Simulation summary

PET-OMat-S (machine-learned potential) run on ditungsten nitride [R-3m, #166], at p = 8 GPa finished: lowest optical phonon at the zone centre (negative if imaginary) = 125.5 cm⁻¹
PET-OMat-S (machine-learned potential) run on BeZn3S4 [I-42m] finished: lowest optical phonon at the zone centre (negative if imaginary) = 102.0 cm⁻¹
PBEsol run on Ba4Zn2Bi3P [Cm, #8] finished: lowest optical phonon at the zone centre (negative if imaginary) = 33.36 cm⁻¹
PET-OMat-S (machine-learned potential) run on LaMg6Al2 [P4/mmm] finished: lowest optical phonon at the zone centre (negative if imaginary) = 96.41 cm⁻¹
PET-MAD-S 1.6+D3(BJ) (machine-learned potential) run on K2SeI4 [I4/mmm, #139] finished: lowest optical phonon at the zone centre (negative if imaginary) = 37.57 cm⁻¹
r2SCAN run on lithium indium telluride [P-3m1, #164], -0.75% strain applied along the [11-20] axis finished: lowest optical phonon at the zone centre (negative if imaginary) = 82.13 cm⁻¹
PBEsol run on lanthanum tungsten nitride [Pmc2_1, #26] finished: lowest optical phonon at the zone centre (negative if imaginary) = -128.2 cm⁻¹
PBEsol run on In3GaB2P6 [P3m1, #156], with the lattice vectors of In3GaB2As6 finished: lowest optical phonon at the zone centre (negative if imaginary) = 40.90 cm⁻¹
r2SCAN run on CdGa2Se4 [P-42m] finished: lowest optical phonon at the zone centre (negative if imaginary) = 59.63 cm⁻¹, mean electronic relative permittivity = 6.584, long-wavelength refractive index (mean over directions) = 2.566; vs expt.: CdGa2Se4 (I-4): electronic permittivity 6.2 (along c)
PBEsol+D3(BJ)-ATM run on CaCdPH [P6_3mc, #186] finished: lowest optical phonon at the zone centre (negative if imaginary) = 72.78 cm⁻¹, mean electronic relative permittivity = 8.925, long-wavelength refractive index (mean over directions) = 2.987
optPBE-vdW run on MgPtPd2 [P4/mmm, #123], biaxially strained by +1% in the (001) plane finished: lowest optical phonon at the zone centre (negative if imaginary) = 113.4 cm⁻¹
PBEsol run on CuAu-ordered AgInSe2 [P-4m2] finished: lowest optical phonon at the zone centre (negative if imaginary) = 33.20 cm⁻¹
PBEsol run on Ca2BiBr [R-3m, #166], uniaxial [0001] strain of +2%, laterally clamped finished: lowest optical phonon at the zone centre (negative if imaginary) = 37.10 cm⁻¹
r2SCAN run on Cd2OS [P3m1, #156], at p = 1 GPa finished: lowest optical phonon at the zone centre (negative if imaginary) = 39.88 cm⁻¹
PBEsol run on PdPtH6 [R-3], +1.6% biaxial strain in the (10-10) plane, other dimensions held finished: lowest optical phonon at the zone centre (negative if imaginary) = 100.7 cm⁻¹
PBEsol run on Na2Li2SnO4 [C2/m, #12], uniaxial [100] strain of +3%, laterally clamped finished: lowest optical phonon at the zone centre (negative if imaginary) = 144.1 cm⁻¹, mean electronic relative permittivity = 3.205, long-wavelength refractive index (mean over directions) = 1.790
r2SCAN run on VIrPd [P6_3/mmc, #194] finished: lowest optical phonon at the zone centre (negative if imaginary) = 50.19 cm⁻¹
PBEsol run on MgCd3Hg2S6 [P3m1] finished: lowest optical phonon at the zone centre (negative if imaginary) = 21.73 cm⁻¹
r2SCAN run on gamma-tungsten(VI) oxide, uniaxial [100] strain of -3%, laterally clamped finished: lowest optical phonon at the zone centre (negative if imaginary) = 38.01 cm⁻¹
r2SCAN run on Hg3ZnSe2Te2 [Amm2, #38], with the lattice vectors of Cd3ZnSe2Te2 finished: lowest optical phonon at the zone centre (negative if imaginary) = 10.57 cm⁻¹
PBEsol run on lithium orthoniobate [I4/mmm, #139] finished: lowest optical phonon at the zone centre (negative if imaginary) = -132.3 cm⁻¹
r2SCAN run on Na2HgSnSSe3 [Cm, #8] finished: lowest optical phonon at the zone centre (negative if imaginary) = 29.44 cm⁻¹
PBEsol run on Cu2HgPbS4 [I-42m, #121], at p = 2 GPa finished: lowest optical phonon at the zone centre (negative if imaginary) = 44.84 cm⁻¹
PET-MAD-S 1.6+D3(BJ) (machine-learned potential) run on uzonite (tetraarsenic pentasulfide) finished: lowest optical phonon at the zone centre (negative if imaginary) = 34.42 cm⁻¹
r2SCAN run on wurtzite gallium(III) arsenide [P6_3mc, #186], biaxially strained by +1.5% in the (11-20) plane finished: lowest optical phonon at the zone centre (negative if imaginary) = 62.45 cm⁻¹
LDA run on Bi2OS2 [P4/nmm, #129], biaxially strained by +3% in the (110) plane finished: lowest optical phonon at the zone centre (negative if imaginary) = 22.08 cm⁻¹
r2SCAN run on LuO2 [P-1, #2], with the lattice vectors of LaO2 (remark: doubtful: a control may not isolate what it is meant to, or may not be quite as described) finished: lowest optical phonon at the zone centre (negative if imaginary) = -95.93 cm⁻¹
PBEsol run on Cd2Ni3Si [R-3m, #166], with the lattice vectors of Mg2Ni3Si finished: lowest optical phonon at the zone centre (negative if imaginary) = 118.7 cm⁻¹
PBEsol run on BeHg2Zn2Se5 [I-4m2], -2.4% uniaxial strain along [100] finished: lowest optical phonon at the zone centre (negative if imaginary) = 23.00 cm⁻¹
HSE06 run on SbSO [I4/mmm, #139], -2% strain applied along the [110] axis finished: lowest optical phonon at the zone centre (negative if imaginary) = -101.9 cm⁻¹
PBEsol run on SrPtZn2Ga [Imm2, #44] finished: lowest optical phonon at the zone centre (negative if imaginary) = 72.69 cm⁻¹, electron-phonon coupling constant λ = 0.538, electrons' mean free path at 300 K = 6.317 nm
r2SCAN run on KYIn2Br6 [R3, #146] finished: lowest optical phonon at the zone centre (negative if imaginary) = 32.99 cm⁻¹, mean electronic relative permittivity = 3.492, long-wavelength refractive index (mean over directions) = 1.869, birefringence (extraordinary less ordinary index) = -0.041